With r²SCAN, we obtain for Zn at the coincidence-site interface formed by Ru(0001) and low (α) quartz SiO2(0001) with O termination (one solute per 0.82 nm² of interface, lattice-matched at 13:4 surface cells with a 13.9° twist, mismatch strain of -0.9% and -0.9% taken up by SiO2) (remark: not checked against measurements; an idealized interface, with no sites tried inside the SiO2; may depend strongly on the coverage; the fracture surfaces are metastable; the bare oxygen-rich face may have a lower form) a free-surface segregation energy of a solute from a substitutional site in bulk Ru to the Ru fracture surface (negative if bound) of -1.33 eV. With r²SCAN, we obtain for Sn segregated to the coincidence interface between Ru(0001) and Ta-terminated TaN(0001) in the WC structure (one solute per 1.01 nm² of interface, lattice-matched at 16:13 surface cells with a 13.9° twist, mismatch strain of 2.2% and 2.2% taken up by TaN) (remark: not checked against measurements; an idealized interface, with no sites tried inside the TaN; the host has moments that may be an artifact; the conductor would break within itself first) a free-surface segregation energy, solute on the TaN fracture surface, referenced to a substitutional site in bulk ruthenium (negative if bound) of -2.05 eV. Calculations on fluorine at the (0001)/(0001) ruthenium–titanium coincidence interface (one impurity atom per 1.01 nm², near-coincidence match of 16:13 surface cells, in-plane rotation 13.9°, misfit accommodated by straining the titanium 2.2% and 2.2%) with r²SCAN (remark: not checked against measurements; an idealized interface, with no sites tried inside the Ti; a lower structure may exist; a lower, rearranged form isn't counted; the conductor would break within itself first) yield a free-surface segregation energy of a solute from a substitutional site in bulk Ru to the Ru fracture surface (negative if bound) of -5.07 eV. Calculations on Ti at the coincidence interface of Ru(0001) with β-Si3N4(0001) (one solute per 1.58 nm² of interface, lattice-matched at 25:3 surface cells with a 30° twist, mismatch strain of 2.6% and 2.6% taken up by Si3N4) with r²SCAN (remark: not checked against measurements; an idealized interface, with no sites tried inside the Si3N4; the fracture surfaces are metastable; includes a transfer of charge that parted faces wouldn't have) yield a free-surface segregation energy, solute on the Si3N4 fracture surface, referenced to a substitutional site in bulk ruthenium (negative if bound) of -0.23 eV. With r²SCAN, we obtain for magnesium at the coincidence-lattice interface between Ru(0001) and the N-terminated (000-1) face of wurtzite-structure AlN (one solute per 0.76 nm² of interface, lattice-matched at 4:3 surface cells with a 30° twist, mismatch strain of 0.5% and 0.5% taken up by AlN) (remark: not checked against measurements; an idealized interface, with no sites tried inside the AlN) a free-surface segregation energy of a solute from a substitutional site in bulk Ru to the Ru fracture surface (negative if bound) of -1.76 eV. With r²SCAN, we obtain for hcp-Ru STGB (11-21)[1-100] with Pd solute (1 solute atom per 0.84 nm²) (remark: not checked against measurements; the host has moments that may be an artifact) a solute segregation energy at the as-cleaved fracture surface, no redistribution to more stable sites, relative to a substitutional site in bulk Ru (negative means attraction to the surface) of -1.39 eV.